Crystal; Symmetry; System; Method; Computed band-gap energy [eV]
CaCs₂Cl₂I₂; #139; -1.5% [100] uniaxial strain; B3PW91; 5.82